Simulation summary

α-quartz SiO2 in P3221, Al on Si's site next to N on O's site, in its lowest form at each charge
functional: HSE06
remark: the supercell may bias an open shell's anisotropy; depends on the cell's size; not checked against measurements
minimum principal component of the elastic dipole tensor, charge state +1, Fermi level at the valence band maximum (positive for expansion): -23.5 eV
intermediate principal value of the elastic dipole tensor (positive = expansive) for charge state +1, Fermi level at the VBM: 5.9 eV
most positive principal value of the elastic dipole tensor for charge state +1, Fermi level pinned at the VBM (positive for an expansive defect): 10.0 eV

ordered Hf$_{0.5}$Zr$_{0.5}$O$_{2}$ in Pc, #7, vacancy–La complex (VO–LaZr), ordered alloy, lowest-energy configuration for each charge state
functional: r2SCAN
remark: not checked against measurements
minimum principal component of the elastic dipole tensor, charge state +1, Fermi level at the valence band maximum (positive for expansion): 6.9 eV
intermediate principal value of the elastic dipole tensor (positive = expansive) for charge state +1, Fermi level at the VBM: 11.3 eV
most positive principal value of the elastic dipole tensor for charge state +1, Fermi level pinned at the VBM (positive for an expansive defect): 12.4 eV

θ-Al2O3 in C2/m, F on O's site next to Ga on Al's site, in its lowest form at each charge
functional: HSE06
remark: the pair may not be bound; not checked against measurements
minimum principal component of the elastic dipole tensor, charge state +1, Fermi level at the valence band maximum (positive for expansion): 3.8 eV
intermediate principal value of the elastic dipole tensor (positive = expansive) for charge state +1, Fermi level at the VBM: 5.3 eV
most positive principal value of the elastic dipole tensor for charge state +1, Fermi level pinned at the VBM (positive for an expansive defect): 5.7 eV

4H-SiC in P63mc, Be on Si's site next to Sc on Si's site, in its lowest form at each charge
functional: HSEsol
remark: not checked against measurements
minimum principal component of the elastic dipole tensor, charge state -1, Fermi level at the valence band maximum (positive for expansion): -15.5 eV
intermediate principal value of the elastic dipole tensor (positive = expansive) for charge state -1, Fermi level at the VBM: 10.6 eV
most positive principal value of the elastic dipole tensor for charge state -1, Fermi level pinned at the VBM (positive for an expansive defect): 18.7 eV

2H-AlN, N–S complex ($\mathrm{N_{i}}$–$\mathrm{S_{N}}$), minimum-energy configuration at every charge state
functional: r2SCAN
remark: the pair may not be bound; not checked against measurements
minimum principal component of the elastic dipole tensor, charge state +1, Fermi level at the valence band maximum (positive for expansion): 18.3 eV
intermediate principal value of the elastic dipole tensor (positive = expansive) for charge state +1, Fermi level at the VBM: 24.9 eV
most positive principal value of the elastic dipole tensor for charge state +1, Fermi level pinned at the VBM (positive for an expansive defect): 28.2 eV

monoclinic HfO2 in P21/c, Si on Hf's site next to W on Hf's site, in its lowest form at each charge
functional: DD-r2SCAN
remark: not checked against measurements
minimum principal component of the elastic dipole tensor, charge state +2, Fermi level at the valence band maximum (positive for expansion): -23.0 eV
intermediate principal value of the elastic dipole tensor (positive = expansive) for charge state +2, Fermi level at the VBM: -9.1 eV
most positive principal value of the elastic dipole tensor for charge state +2, Fermi level pinned at the VBM (positive for an expansive defect): -1.5 eV

α-GaN, vacancy–Si complex (VGa–SiGa), minimum-energy configuration at every charge state
functional: r2SCAN
remark: the spin is unsure; not checked against measurements
minimum principal component of the elastic dipole tensor for q = 0 (positive = expansive): -6.5 eV
median of the three elastic dipole tensor eigenvalues for the defect with charge 0 (positive when the crystal tends to expand): -5.9 eV
largest principal value of the elastic dipole tensor in charge state 0 (positive for lattice expansion): -0.4 eV

rutile GeO$_{2}$, interstitial Sn atom ($\mathrm{Sn_{i}}$), at the lowest point of the migration energy curve
functional: PBEsol
remark: not checked against measurements
minimum principal component of the elastic dipole tensor, charge state +4, Fermi level at the valence band maximum (positive for expansion): 32.8 eV
intermediate principal value of the elastic dipole tensor (positive = expansive) for charge state +4, Fermi level at the VBM: 34.1 eV
most positive principal value of the elastic dipole tensor for charge state +4, Fermi level pinned at the VBM (positive for an expansive defect): 57.0 eV